First-principles data

h-BN (#194), uniaxial strain ∥ [1-100]: -1.5%; rVV10; E_strained − E_unstrained 5.356 meV atom⁻¹; longitudinal stress in uniaxial tension (+) or compression (−) -12.67 GPa
γ-Si3N4 (Fd-3m), +1.6% uniaxial strain along [001]; PET-OMAD-S (machine-learned potential); E_strained − E_unstrained 2.777 meV atom⁻¹; longitudinal stress in uniaxial tension (+) or compression (−) 6.647 GPa
TiRuFeGe (F-43m), +1.5% uniaxial strain along [001]; PET-OMat-S (machine-learned potential); E_strained − E_unstrained 2.656 meV atom⁻¹; longitudinal stress in uniaxial tension (+) or compression (−) 4.262 GPa
CsRbAgSb (Ama2), +1.5% biaxial strain in the (001) plane; PET-OMAD-S (machine-learned potential); E_strained − E_unstrained 2.042 meV atom⁻¹; average in-plane stress (tensile positive) 0.537 GPa
ZnPbF6 (#148), uniaxial strain ∥ [1-100]: +2%; DFT-r2SCAN; E_strained − E_unstrained 0.495 meV atom⁻¹; longitudinal stress in uniaxial tension (+) or compression (−) 0.559 GPa
Li2O (#225), uniaxial ε_[110] = +2.4%, ε_⊥ = 0; DFT-PBEsol; E_strained − E_unstrained 2.264 meV atom⁻¹; longitudinal stress in uniaxial tension (+) or compression (−) 3.877 GPa
ZnAl2O4 spinel, under biaxial strain of -1.5% in the (001) plane; rigid-ion Morse (force field); E_strained − E_unstrained 3.138 meV atom⁻¹; average in-plane stress (tensile positive) -3.672 GPa
Sr4CdHgAs4 (#8), under biaxial strain of +1% in the (001) plane; DFT-r2SCAN; E_strained − E_unstrained 1.558 meV atom⁻¹; average in-plane stress (tensile positive) 0.854 GPa
CaMg2Bi2 (#164), (0001) plane strained biaxially by +1.5%, remaining dimensions unchanged; DFT-PBEsol; E_strained − E_unstrained 3.846 meV atom⁻¹; average in-plane stress (tensile positive) 1.380 GPa
Cd4HgSeTe4 (#82), uniaxial strain ∥ [110]: +1.2%; DFT-PBEsol; E_strained − E_unstrained 0.483 meV atom⁻¹; longitudinal stress in uniaxial tension (+) or compression (−) 0.395 GPa
In5GaAs3PSb2 (#1), under biaxial strain of +2.4% in the (010) plane; DFT-PBEsol; E_strained − E_unstrained 6.948 meV atom⁻¹; average in-plane stress (tensile positive) 1.611 GPa
PNO (#9), (001) plane strained biaxially by +3%, remaining dimensions unchanged; DFT-r2SCAN; E_strained − E_unstrained 6.294 meV atom⁻¹; average in-plane stress (tensile positive) 3.124 GPa
Sc2GaAlN4 (#82), under biaxial strain of +2.4% in the (001) plane; DFT-PBEsol; E_strained − E_unstrained 4.402 meV atom⁻¹; average in-plane stress (tensile positive) 2.187 GPa
Sn5GeSi4C2 (Cm), +1% biaxial strain in the (001) plane; PET-MAD-S 1.6 (machine-learned potential); E_strained − E_unstrained 2.117 meV atom⁻¹; average in-plane stress (tensile positive) 1.553 GPa
beta-Al2TiO5 (#63), uniaxial strain ∥ [010]: +1.2%; rigid-ion Morse (force field) (remark: doubtful: it relaxed to a cell whose proportions differ from the given one's by over 8%); E_strained − E_unstrained 0.995 meV atom⁻¹; longitudinal stress in uniaxial tension (+) or compression (−) 2.562 GPa
Cs4ZnP2 (#166), under biaxial strain of +0.8% in the (0001) plane; DFT-r2SCAN; E_strained − E_unstrained 0.542 meV atom⁻¹; average in-plane stress (tensile positive) 0.249 GPa
Ca3Cu2Zn2P4 (#164), uniaxial strain ∥ [0001]: -1.5%; r²SCAN+rVV10; E_strained − E_unstrained 1.439 meV atom⁻¹; longitudinal stress in uniaxial tension (+) or compression (−) -1.673 GPa
Sr2AlNbO6 (Fm-3m), +4.5% uniaxial strain along [111], other dimensions held; DFT-PBEsol; E_strained − E_unstrained 23.16 meV atom⁻¹; longitudinal stress in uniaxial tension (+) or compression (−) 13.54 GPa
KRb3Sr4Bi4 (#107), under biaxial strain of +1.2% in the (001) plane; DFT-r2SCAN; E_strained − E_unstrained 0.902 meV atom⁻¹; average in-plane stress (tensile positive) 0.247 GPa
Mg2LaHgP3 (#194), uniaxial strain ∥ [11-20]: -1.2%; DFT-PBEsol; E_strained − E_unstrained 0.730 meV atom⁻¹; longitudinal stress in uniaxial tension (+) or compression (−) -1.045 GPa
InGaO3 II, applied [0001]–[11-20] shear of +1.5%; PET-OMat-S (machine-learned potential); E_strained − E_unstrained 0.737 meV atom⁻¹; shearing stress 1.310 GPa
ordered MgS0.25Te0.75 (#8), under biaxial strain of -2% in the (001) plane; DFT-r2SCAN; E_strained − E_unstrained 4.148 meV atom⁻¹; average in-plane stress (tensile positive) -1.095 GPa
zinc blende MgTe, uniaxial strain ∥ [001]: -1.2%; DFT-PBEsol; E_strained − E_unstrained 0.291 meV atom⁻¹; longitudinal stress in uniaxial tension (+) or compression (−) -0.228 GPa
ordered Ba0.25Ca0.75Ge2 (#155), uniaxial ε_[0001] = -4.5%, ε_⊥ = 0; HISS; E_strained − E_unstrained 17.80 meV atom⁻¹; longitudinal stress in uniaxial tension (+) or compression (−) -5.429 GPa
CdI2-type HfSe2, applied [1-100]–[0001] shear of +3%; r²SCAN+D3(BJ); E_strained − E_unstrained 0.700 meV atom⁻¹; shearing stress 0.283 GPa
CaMgSe2 (#123), under biaxial strain of -1.5% in the (100) plane; optB88-vdW; E_strained − E_unstrained 4.040 meV atom⁻¹; average in-plane stress (tensile positive) -1.809 GPa
Cd3Zn2S4Se (#160), uniaxial strain ∥ [11-20]: -0.5%; DFT-r2SCAN; E_strained − E_unstrained 0.107 meV atom⁻¹; longitudinal stress in uniaxial tension (+) or compression (−) -0.292 GPa
Mg2ZnO3 (#71), uniaxial ε_[001] = +1.6%, ε_⊥ = 0; DFT-r2SCAN; E_strained − E_unstrained 2.380 meV atom⁻¹; longitudinal stress in uniaxial tension (+) or compression (−) 5.172 GPa
RbO2Cl (#63), applied [001]–[100] shear of +1.8%; CHGNet 0.3.0 (machine-learned potential); E_strained − E_unstrained 0.177 meV atom⁻¹; shearing stress 0.142 GPa
BeHg2Zn2Se5 (I-4m2), +1.2% uniaxial strain along [100]; PET-OMAD-S+D3(BJ) (machine-learned potential); E_strained − E_unstrained 0.628 meV atom⁻¹; longitudinal stress in uniaxial tension (+) or compression (−) 0.749 GPa
ordered Sn0.5Ge0.5Se2 (#5), uniaxial strain ∥ [100]: -3%; vdW-DF2; E_strained − E_unstrained 1.577 meV atom⁻¹; longitudinal stress in uniaxial tension (+) or compression (−) -0.543 GPa
LiSc2NbO6 (R3), +3% biaxial strain in the (0001) plane; DFT (LDA); E_strained − E_unstrained 19.34 meV atom⁻¹; average in-plane stress (tensile positive) 9.095 GPa